Calculated properties

According to DFT-r2SCAN, CaMg₂ (#139) has a mean atoms-in-molecules (AIM) charge on Ca of 1.20 e and a mean atoms-in-molecules (AIM) charge on Mg of -0.60 e.
According to DFT-r2SCAN, ZrTa₂C₂ (#71) has a mean atoms-in-molecules (AIM) charge on Zr of 1.68 e, a mean atoms-in-molecules (AIM) charge on Ta of 1.28 e and a mean atoms-in-molecules (AIM) charge on C of -2.12 e.
At the DFT-r2SCAN level, ScNbRu₂ (#123) shows a mean atoms-in-molecules (AIM) charge on Sc of 1.52 e, a mean atoms-in-molecules (AIM) charge on Nb of 1.23 e and a mean atoms-in-molecules (AIM) charge on Ru of -1.38 e.
According to r2SCAN+U, Mg2MnMoO6 (P1) has a mean atoms-in-molecules (AIM) charge on Mg of 1.76 e, a mean atoms-in-molecules (AIM) charge on Mn of 1.82 e, a mean atoms-in-molecules (AIM) charge on Mo of 2.66 e and a mean atoms-in-molecules (AIM) charge on O of -1.33 e.
According to DFT-r2SCAN, Cu₆AlO₈Cl (#166) has a mean atoms-in-molecules (AIM) charge on Cu of 1.22 e, a mean atoms-in-molecules (AIM) charge on Al of 2.57 e, a mean atoms-in-molecules (AIM) charge on Cl of -0.76 e and a mean atoms-in-molecules (AIM) charge on O of -1.14 e.
According to DFT-r2SCAN, Pd₅ZnP (#123) has a mean atoms-in-molecules (AIM) charge on Pd of -0.13 e, a mean atoms-in-molecules (AIM) charge on Zn of 0.57 e and a mean atoms-in-molecules (AIM) charge on P of 0.09 e.
At the DFT-r2SCAN level, SrGe₅ (#74) shows a mean atoms-in-molecules (AIM) charge on Sr of 1.42 e and a mean atoms-in-molecules (AIM) charge on Ge of -0.28 e.
At the DFT-r2SCAN level, Y₂ZrAu₆ (#12) shows a mean atoms-in-molecules (AIM) charge on Y of 1.80 e, a mean atoms-in-molecules (AIM) charge on Zr of 1.80 e and a mean atoms-in-molecules (AIM) charge on Au of -0.90 e.
At the DFT-r2SCAN level, Hf₃Zr₃In₂ (#47) shows a mean atoms-in-molecules (AIM) charge on Hf of 0.34 e, a mean atoms-in-molecules (AIM) charge on Zr of 0.57 e and a mean atoms-in-molecules (AIM) charge on In of -1.38 e.
At the DFT-r2SCAN level, Cu₃Ag (#123) shows a mean atoms-in-molecules (AIM) charge on Cu of 0.03 e and a mean atoms-in-molecules (AIM) charge on Ag of -0.10 e.
According to r2SCAN+U, Li₂CrCl₄ (#12) has a mean atoms-in-molecules (AIM) charge on Li of 0.92 e, a mean atoms-in-molecules (AIM) charge on Cr of 1.37 e and a mean atoms-in-molecules (AIM) charge on Cl of -0.80 e.
According to DFT-r2SCAN, Ba₃PtAu (#65) has a mean atoms-in-molecules (AIM) charge on Ba of 1.10 e, a mean atoms-in-molecules (AIM) charge on Pt of -1.77 e and a mean atoms-in-molecules (AIM) charge on Au of -1.52 e.
At the DFT-r2SCAN level, Sr2RhPd4Sn3 (P-4m2) shows a mean atoms-in-molecules (AIM) charge on Sr of 1.41 e, a mean atoms-in-molecules (AIM) charge on Rh of -0.46 e, a mean atoms-in-molecules (AIM) charge on Pd of -0.75 e and a mean atoms-in-molecules (AIM) charge on Sn of 0.22 e.
At the DFT-r2SCAN level, Zr₂TiNi₃PdAs₄ (#6) shows a mean atoms-in-molecules (AIM) charge on Zr of 1.66 e, a mean atoms-in-molecules (AIM) charge on Ti of 1.42 e, a mean atoms-in-molecules (AIM) charge on Ni of -0.18 e, a mean atoms-in-molecules (AIM) charge on Pd of -0.56 e and a mean atoms-in-molecules (AIM) charge on As of -0.91 e.
At the DFT-r2SCAN level, UCrGa₂ (#11) shows a mean atoms-in-molecules (AIM) charge on U of 0.88 e, a mean atoms-in-molecules (AIM) charge on Cr of -0.01 e and a mean atoms-in-molecules (AIM) charge on Ga of -0.43 e.
At the r2SCAN+rVV10 level, C7H5F2NO (P21) shows a mean atoms-in-molecules (AIM) charge on C of 0.43 e, a mean atoms-in-molecules (AIM) charge on H of 0.19 e, a mean atoms-in-molecules (AIM) charge on O of -1.25 e, a mean atoms-in-molecules (AIM) charge on N of -1.34 e and a mean atoms-in-molecules (AIM) charge on F of -0.69 e.